ωB97M-V//r2SCAN+rVV10 gives H2 adsorbed on α-cristobalite SiO2(101) with 4.9 Si-CH3 per nm² (coverage 0.61 per nm², intact) (remark: not checked against measurements) an adsorption energy (negative if bound) of -0.07 eV.
RPBE gives PH3 adsorbed on bare Mo(110) (coverage 0.89 per nm², intact) (remark: the same calculation in r2SCAN+rVV10 missed its lab check; at best metastable, as a reacted form is lower in r2SCAN+rVV10) an adsorption energy (negative if bound) of 0.04 eV.
rev-vdW-DF2 predicts that AlH3 adsorbate on RuAl(100), Al-terminated (remark: this method missed its lab check) has an adsorption energy (negative if bound) of -2.41 eV and a formation energy (against Al(s) and H2(g)) of -1.03 eV.
optB88-vdW//rev-vdW-DF2 gives SiI3N(CH3)2 adsorbate on TaSi2(10-12), Si-terminated (remark: the same calculation in rev-vdW-DF2 missed its lab check) an adsorption energy (negative if bound) of -1.01 eV and a formation energy (against CH4(g), NH3(g), SiH4(g), HI(g) and H2(g)) of -1.77 eV.
HSE06-D3//r2SCAN+rVV10 predicts that NH2/a-Al2O3 with 7.2 surface OH groups per nm² (adsorbed as the whole molecule, 0.90 per square nanometre) (remark: not checked against measurements; one small patch, and a learned potential made the glass; the surface is metastable, as it has a lower form) has an adsorption energy (negative if bound) of -0.97 eV.
vdW-DF2 gives HCl adsorbed on the clean Si-Co-Si-terminated CoSi2(111) surface (adsorbed as the whole molecule, 0.91 per square nanometre) (remark: not checked against measurements) an adsorption energy (negative if bound) of -0.18 eV.
r2SCAN+rVV10 predicts that SiH(NMe2)3 adsorbed on bare NiSi(010), in the setting Pnma, whose b is the shortest axis (coverage 0.89 per nm², intact) (remark: not checked against measurements; the thin slab distorts; the surface is metastable, as it has a lower form; at best metastable, as a reacted form is lower in r2SCAN+rVV10) has an adsorption energy (negative if bound) of -1.95 eV.
rev-vdW-DF2//r2SCAN+rVV10 gives N2O on 4H-SiC(0001) terminated by one H atom per surface Si atom (adsorbed as the whole molecule, 1.02 per square nanometre) (remark: not checked against measurements; at best metastable, as a reacted form is lower in r2SCAN+rVV10) an adsorption energy (negative if bound) of -0.12 eV.
HSE06-D3//r2SCAN+rVV10 gives TaCl5 adsorbed on hydroxylated hexagonal La2O3(0001) with 10.0 OH per nm² (adsorbed as the whole molecule, 0.83 per square nanometre) (remark: not checked against measurements; one of several forms of this termination; the surface is metastable, as it has a lower form; a bond of the surface opens) an adsorption energy (negative if bound) of -4.54 eV.
r2SCAN+rVV10//rev-vdW-DF2 gives Si2H6 adsorbed on Si-terminated ZrSi2(021) (axes c < a < b) (remark: the same calculation in rev-vdW-DF2 missed its lab check; a pose with a barely broken bond is lower; some starts fell apart, so it may be short-lived) an adsorption energy (negative if bound) of -0.53 eV and a formation energy (against SiH4(g) and H2(g)) of -0.41 eV.
r2SCAN+rVV10//rev-vdW-DF2 predicts that CH3CHNCH3 adsorbed on Cu(111) (remark: the same calculation in rev-vdW-DF2 missed its lab check) has an adsorption energy (negative if bound) of -0.95 eV and a formation energy (against CH4(g), NH3(g) and H2(g)) of 2.95 eV.
rev-vdW-DF2 predicts that ZrCp(NMe2)3 adsorbed on bare Rh(111) (adsorbed as the whole molecule, 1.01 per square nanometre) (remark: the same calculation in r2SCAN+rVV10 missed its lab check) has an adsorption energy (negative if bound) of -3.06 eV.
optB88-vdW//rev-vdW-DF2 gives NH3 on Ru(0001) precovered with 1.3 ethylbenzene molecules per nm² (1.59 nm² cell, PhEt: ethylbenzene) (remark: the same calculation in rev-vdW-DF2 missed its lab check on clean surfaces) an adsorption energy (negative if bound) of -0.97 eV.
ωB97M-V//r2SCAN+rVV10 gives CH4 adsorbed on Si0.5Ge0.5(100), with OH on each dimer's Si and H on its Ge, on alternate sides of the row (coverage 0.82 per nm², intact) (remark: not checked against measurements; one random arrangement of the alloy) an adsorption energy (negative if bound) of -0.17 eV.
rev-vdW-DF2//r2SCAN+rVV10 predicts that adsorbed O3 on an unsupported MoS2 monolayer (adsorbed as the whole molecule, 0.72 per square nanometre) (remark: not checked against measurements; at best metastable, as a reacted form is lower in r2SCAN+rVV10) has an adsorption energy (negative if bound) of -0.25 eV.
rev-vdW-DF2//r2SCAN+rVV10 gives SiMe3(NMe2) adsorbed on AlN(0001), with NH2 on three in four of the top Al atoms and NH3 on the rest (adsorbed as the whole molecule, 1.00 per square nanometre) (remark: not checked against measurements; the slab has an unscreened polarization field) an adsorption energy (negative if bound) of -0.55 eV.
rev-vdW-DF2 gives SiI3OH adsorbed on Si-terminated hexagonal MoSi2(10-11) (remark: this method missed its lab check) an adsorption energy (negative if bound) of -0.82 eV and a formation energy (against H2O(g), SiH4(g), HI(g) and H2(g)) of -3.63 eV.
RPA+rSE@PBEsol//r2SCAN+rVV10 gives SiCl4 on beta-Si3N4 (0001) having 6.0 OH/nm² plus 6.0 NH/nm² (adsorbed as the whole molecule, 0.67 per square nanometre) (remark: not checked against measurements; the surface is metastable, as it has a lower form) an adsorption energy (negative if bound) of -0.38 eV.
r2SCAN+rVV10 gives SF6 precursor or gas species adsorbed on hydroxylated anatase TiO2(001), terminal OH site density 4.7/nm² (adsorbed as the whole molecule, 0.78 per square nanometre) (remark: not checked against measurements; the real surface's reconstruction is left out) an adsorption energy (negative if bound) of -0.32 eV.
RPBE//rev-vdW-DF2 gives CO2 adsorbate on Al3Ta(110), Al-terminated (remark: the same calculation in rev-vdW-DF2 missed its lab check) an adsorption energy (negative if bound) of -0.19 eV and a formation energy (against H2O(g), CH4(g) and H2(g)) of 1.83 eV.
ωB97M-V//r2SCAN+rVV10 gives H2S adsorbed on bare zinc-blende ZnS(110) (adsorbed as the whole molecule, 0.82 per square nanometre) (remark: the same calculation in r2SCAN+rVV10 missed its lab check) an adsorption energy (negative if bound) of -0.76 eV.
RPBE predicts that atomic H adsorbed on the clean NiAl(110) surface (θ = 1.08 nm⁻²) (remark: the same calculation in r2SCAN+rVV10 missed its lab check) has an adsorption energy (negative if bound) of -2.48 eV and an adsorption energy (against half a free H2 molecule) of -0.19 eV.
optB88-vdW//rev-vdW-DF2 gives CH2CCHCCH adsorbed at the (011) face of PtSi with Si termination (axis convention b < a < c) (remark: the same calculation in rev-vdW-DF2 missed its lab check) an adsorption energy (negative if bound) of -3.33 eV and a formation energy (against CH4(g) and H2(g)) of 5.91 eV.
RPA+rSE@PBEsol//r2SCAN+rVV10 predicts that H2O on fluorinated β-Ga2O3(010) (2.9 terminal F and 8.7 bridging F per nm²) (adsorbed as the whole molecule, 0.73 per square nanometre) (remark: not checked against measurements; the surface is metastable, as it has a lower form) has an adsorption energy (negative if bound) of -1.59 eV.
RPBE//rev-vdW-DF2 gives Al(C2H5)F2* on Al/Rh-terminated RhAl(110) (remark: the same calculation in rev-vdW-DF2 missed its lab check) an adsorption energy (negative if bound) of -1.08 eV and a formation energy (against Al(s), CH4(g), HF(g) and H2(g)) of -2.02 eV.
RPBE-D3//r2SCAN+rVV10 predicts that CH3/Si(100)-(2×1)-H (one H bonded to each dimer atom) (adsorbed as the whole molecule, 0.85 per square nanometre) (remark: not checked against measurements; at best metastable, as a reacted form is lower in r2SCAN+rVV10; a bond of the surface opens) has an adsorption energy (negative if bound) of -1.07 eV.
r2SCAN+rVV10 predicts that AlCl3 adsorbed on aminated monoclinic HfO2 (001) with surface densities of 3.8 bridging NH2 and 3.8 bridging OH per nm² (adsorbed as the whole molecule, 0.95 per square nanometre) (remark: not checked against measurements; counts from the monomer, though the vapour can be largely dimers; the surface is metastable, as it has a lower form) has an adsorption energy (negative if bound) of -2.59 eV.
RPBE//rev-vdW-DF2 gives SiHI3 adsorbed on Si-terminated NbSi2(10-12) (remark: the same calculation in rev-vdW-DF2 missed its lab check; an adsorbate has partly split; some starts fell apart, so it may be short-lived) an adsorption energy (negative if bound) of -0.04 eV and a formation energy (against HI(g), SiH4(g) and H2(g)) of -1.84 eV.
r2SCAN+rVV10 in VASP predicts that tricarbonyl(2,3-dimethylbutadiene)ruthenium adsorbed on bare W(110) (adsorbed as the whole molecule, 0.88 per square nanometre) (remark: this method missed its lab check; at best metastable, as a reacted form is lower in r2SCAN+rVV10) has an adsorption energy (negative if bound) of -5.78 eV.
r2SCAN+rVV10 predicts that SiH3(NMe2) adsorbed on fluorinated monoclinic ZrO2(-111), with 18.0 F per nm² (adsorbed as the whole molecule, 0.75 per square nanometre) (remark: not checked against measurements; the surface is metastable, as it has a lower form; a bond of the surface opens) has an adsorption energy (negative if bound) of -0.80 eV.
RPBE-D3//r2SCAN+rVV10 predicts that AlMeCl2 adsorbed on bare Ge(100), with buckled dimers (p(2×2)) (adsorbed as the whole molecule, 0.78 per square nanometre) (remark: the same calculation in r2SCAN+rVV10 missed its lab check; counts from the monomer, though the vapour can be largely dimers) has an adsorption energy (negative if bound) of -1.25 eV.
RPBE//rev-vdW-DF2 gives H2O adsorbate on Mo3Si(110), Si-terminated (remark: the same calculation in rev-vdW-DF2 missed its lab check) an adsorption energy (negative if bound) of -0.20 eV.